Simulation summary

When an O vacancy with added N near the interface of amorphous HfO2 on amorphous In2O3 (1.0 Å into the amorphous HfO2 from interface 1) is calculated with HSE06 (remark: one site in one model; a metastable level; includes a wider rearrangement of the stack; this method missed its lab check), the thermodynamic transition level ε(+4/+3) relative to the valence band maximum of amorphous In2O3 is 1.76 eV and the thermodynamic transition level ε(+3/+2) relative to the valence band maximum of amorphous In2O3 is 1.63 eV.